At the r²SCAN level, the (111) surface of alpha-Al (7.0 Å thick film) (remark: doubtful) shows a density of states within about 0.2 eV of the Fermi level of 0.307 states/eV per atom.